Calculated properties

We ran r²SCAN on cubic Ti₃BiH (Pm3̄m) and found that its unscreened Drude plasma frequency ħω_p is 2.49 eV, its first (lowest) plasmon energy is 18.05 eV, its solar absorptance of an opaque sample is 45 %, its VLT (10 nm film) is 25 % and its average interband contribution to Im(ε) in the 800–2500 nm range is 36. We ran r²SCAN on orthorhombic YSc₄As₅ (Immm) and found that its unscreened Drude plasma frequency ħω_p is 2.41 eV, its first (lowest) plasmon energy is 16.98 eV, its solar absorptance of an opaque sample is 58 %, its VLT (10 nm film) is 32 %, its width of the hyperbolic region is 0.00 eV and its average interband contribution to Im(ε) in the 800–2500 nm range is 7.6. When rhombohedral As₄Te₃ (R3̄m) is calculated with r2SCAN+rVV10, the unscreened Drude plasma frequency ħω_p is 1.58 eV, the minimum principal-axis bare plasma energy ħω_p,min is 0.95 eV, the first (lowest) plasmon energy is 18.22 eV, the localized surface plasmon resonance quality factor −ε1/ε2 at 633 nm is 0.37, the solar absorptance of an opaque sample is 26 % and the VLT (10 nm film) is 7 %. We ran r²SCAN on tetragonal Sc₃Co₂In (P4/mmm) and found that its unscreened Drude plasma frequency ħω_p is 3.89 eV, its minimum principal-axis bare plasma energy ħω_p,min is 2.90 eV, its first (lowest) plasmon energy is 13.20 eV, its solar absorptance of an opaque sample is 50 %, its VLT (10 nm film) is 24 % and its width of the hyperbolic region is 0.00 eV. We ran r²SCAN on tetragonal MgPd₇Si₂ (I4/mmm) and found that its unscreened Drude plasma frequency ħω_p is 4.21 eV, its first (lowest) plasmon energy is 15.59 eV, its localized surface plasmon resonance quality factor −ε1/ε2 at 633 nm is 0.34, its solar absorptance of an opaque sample is 37 %, its VLT (10 nm film) is 25 % and its width of the hyperbolic region is 0.00 eV. We ran r²SCAN on orthorhombic Ti₂Rh₅Al (Pbam) and found that its unscreened Drude plasma frequency ħω_p is 3.00 eV, its minimum principal-axis bare plasma energy ħω_p,min is 2.15 eV, its first (lowest) plasmon energy is 21.06 eV, its solar absorptance of an opaque sample is 41 %, its VLT (10 nm film) is 11 % and its width of the hyperbolic region is 0.00 eV. When orthorhombic BaSr₂Cd₄ (Immm) is calculated with r²SCAN, the unscreened Drude plasma frequency ħω_p is 3.42 eV, the minimum principal-axis bare plasma energy ħω_p,min is 3.08 eV, the first (lowest) plasmon energy is 8.08 eV, the localized surface plasmon resonance quality factor −ε1/ε2 at 633 nm is 1.2, the solar absorptance of an opaque sample is 33 % and the VLT (10 nm film) is 48 %. When MgZn2-type GdRu₂ is calculated with r²SCAN, the unscreened Drude plasma frequency ħω_p is 4.03 eV, the minimum principal-axis bare plasma energy ħω_p,min is 3.74 eV, the first (lowest) plasmon energy is 10.45 eV, the localized surface plasmon resonance quality factor −ε1/ε2 at 633 nm is 0.10, the solar absorptance of an opaque sample is 35 % and the VLT (10 nm film) is 14 %.